Simulation summary

With DFT-r2SCAN, we obtain for a Zn atom (neighbours O at 1.94, 1.95 and 2.01 Å; H at 1.66 Å; nearest metal In at 2.94 Å; 1.66 Å from the defect) at an O vacancy with one H 4.4 Å away (charge -1; as H on metal; the missing O was bonded to 2 In and 2 Zn; the metals nearest to the vacant site are In at 1.8 Å, In at 2.0 Å, Zn at 2.2 Å, Zn at 3.2 Å and In at 3.5 Å) in amorphous In-Zn-O with In:Zn = 2:1 (remark: not checked against measurements; a learned potential made the glass; the structure isn't a minimum in HSE06; it may ionize in a larger cell; metals trap two of the electrons, and in HSE06 such forms are almost never as stable as charge +1; without the cell's charged background, about 0.2 eV higher per unit of positive charge; with the core hole its sign may differ) an initial-state Zn 1s core-level binding energy shift relative to the Zn average in the defect-free film of 0.37 eV and an initial-state ΔBE(Zn 1s) vs. the same atom without the defect of 0.37 eV. Calculations on a Zn atom (bonded to 4 O; 2.54 Å from the defect) at interstitial H (charge -1; as a hydroxyl; nearest metals Zn at 2.5 Å, Zn at 2.5 Å, Zn at 3.3 Å, Zn at 3.4 Å and Zn at 3.6 Å) in amorphous Ga-Zn-O with Ga:Zn = 1:5 with DFT-r2SCAN (remark: not checked against measurements; a learned potential made the glass; it may ionize in a larger cell; metals trap two of the electrons, and in HSE06 such forms are almost never as stable as charge +1; without the cell's charged background, about 0.2 eV higher per unit of positive charge; with the core hole its sign may differ) yield an initial-state Zn 1s core-level binding energy shift relative to the Zn average in the defect-free film of -0.12 eV and an initial-state ΔBE(Zn 1s) vs. the same atom without the defect of -0.25 eV. Calculations on a Zn atom (neighbours O at 1.97, 2.00, 2.04, 2.11 and 2.13 Å; nearest metal In at 3.10 Å; 2.47 Å from the defect) at interstitial H (charge +1; as a hydroxyl; nearest metals Zn at 2.3 Å, Zn at 2.5 Å, Zn at 2.8 Å, Ga at 3.1 Å and Zn at 3.1 Å) in amorphous In-Ga-Zn oxide (In:Ga:Zn = 3:1:2) with DFT-r2SCAN (remark: not checked against measurements; a learned potential made the glass; without the cell's charged background, about 0.2 eV higher per unit of positive charge; with the core hole its sign may differ) yield an initial-state Zn 1s core-level binding energy shift relative to the Zn average in the defect-free film of -0.36 eV and an initial-state ΔBE(Zn 1s) vs. the same atom without the defect of -0.51 eV. With DFT-r2SCAN, we obtain for a Zn atom (bonded to 4 O; 3.28 Å from the defect) at interstitial H (charge -1; as H on metal; nearest metals Zn at 1.8 Å, In at 1.8 Å, In at 2.7 Å, Zn at 3.3 Å and Zn at 3.3 Å) in amorphous phase of In-Ga-Zn-O with 3:2:1 cation stoichiometry (remark: not checked against measurements; a learned potential made the glass; usually not the lowest form at this charge; without the cell's charged background, about 0.2 eV higher per unit of positive charge; with the core hole its sign may differ) an initial-state Zn 1s core-level binding energy shift relative to the Zn average in the defect-free film of -0.03 eV and an initial-state ΔBE(Zn 1s) vs. the same atom without the defect of -0.05 eV.